When Li2SiSeS4 (Pnma) is calculated with DFT (r2SCAN), the net spin moment is 0.00 μ_B/atom.
We ran the Bethe-Salpeter equation (on r2SCAN's bands) on monoclinic SnBaBrCl<sub>3</sub> (P2<sub>1</sub>/m, no. 11) and found that its S<sub>1</sub> exciton binding energy (BSE) is 0.495 eV and its singlet–triplet exchange splitting of the lowest exciton is 574.8 meV.
When K2SrTa2O7 (I4/mmm) is calculated with a calculation of effective masses (r2SCAN on HSE06's structure, without spin-orbit coupling), the maximum eigenvalue of the hole effective-mass tensor is 43.67 m0, the separation ΔE between the top valence band and the next lower band at the hole band edge is 0.04 eV, the minimum interband spacing to the next-higher band over near-edge electron states is 0.10 eV and the smallest energy separation to the next band among states near the valence band maximum is 0.00 eV.
When orthorhombic ordered Cs<sub>0.5</sub>K<sub>0.5</sub>AuS (Amm2, no. 38) is calculated with G₀W₀@r2SCAN (with r2SCAN's spin-orbit coupling added), the theoretical lowest direct G₀W₀ quasiparticle gap including SOC is 3.57 eV and the theoretical offset of the smallest direct gap above the band gap in G0W0 with SOC is 0.30 eV.
When rhombohedral AlNaS<sub>2</sub> (R-3m, no. 166) is calculated with DFT (r2SCAN), the theoretical density is 2.65 g/cm^3, the decomposition energy ΔE<sub>d</sub> (compound minus competing phases) is 41 meV atom⁻¹ and the E<sub>coh</sub> per atom is 4.02 eV/atom.
We ran DFT-PBEsol on CaCdTl4 (Cmmm) (wavelength: 300, thickness: 10) and found that its metric chroma (C*) is 1, its solar absorption efficiency of a flat surface is 21 %, its daylight transmittance at a film thickness of 10 nm is 17 %, its width of the photon-energy range with indefinite permittivity is 0.00 eV and its difference in reflectivity between polarization directions at a wavelength of 300 nm is 2 points.
When tetragonal CaK<sub>2</sub>H<sub>4</sub> (I4/mmm, no. 139) is calculated with r2SCAN+rVV10, the theoretical density is 1.51 g/cm^3, the decomposition energy ΔE<sub>d</sub> (compound minus competing phases) is 35 meV atom⁻¹ and the E<sub>coh</sub> per atom is 2.36 eV/atom.
When ZrTl (P4/mmm) is calculated with DFT (r2SCAN), the electrical resistivity at 300 K is 14.5 μΩ cm.
When orthorhombic HgSCN (Pnnm, no. 58) is calculated with DFT (r2SCAN), the theoretical density is 4.79 g/cm^3, the decomposition energy ΔE<sub>d</sub> (compound minus competing phases) is 387 meV atom⁻¹ and the E<sub>coh</sub> per atom is 3.69 eV/atom. Experimentally, HgSCN (phase not stated) has a density of 5.318 g/cm³.
When rhombohedral Bi<sub>2</sub>SeCl (R-3m, no. 166) (temperature: 300, doping: 20) is calculated with a relaxation time of 10 fs in r2SCAN with spin-orbit coupling, the n-type PF_max (300 K, τ = 10 fs) is 15.8 μW/(cm K²) and the (S²σ)_max for hole doping (CRTA, τ = 10 fs, T = 300 K) is 15.1 μW/(cm K²).
When monoclinic TlRbC<sub>4</sub>O<sub>4</sub> (Cm, no. 8) is calculated with DFT (r2SCAN), the theoretical density is 4.07 g/cm^3 and the E<sub>coh</sub> per atom is 5.35 eV/atom.
We ran DFT (r2SCAN) on cubic InNi<sub>2</sub>Tb (Fm-3m, no. 225) (remark: 4f moments left out) and found that its net spin moment is 0.00 μ_B/atom.
When monoclinic Mg(HCO<sub>2</sub>)<sub>2</sub> (P2<sub>1</sub>/c, no. 14) is calculated with DFT (r2SCAN), the formation energy is -1.42 eV/atom.
When tetragonal HgRb<sub>2</sub>O<sub>2</sub> (I4/mmm, no. 139) is calculated with hybrid DFT (HSE06), the theoretical minimum direct energy gap is 3.65 eV.
We ran DFT (r2SCAN) on Na2MgSnS4 (I-4) and found that its theoretical minimum direct energy gap is 2.94 eV.
We ran DFT-PBE on tetragonal InHg<sub>2</sub>Mg<sub>2</sub> (I4mm, no. 107) and found that its formation energy is -0.15 eV/atom.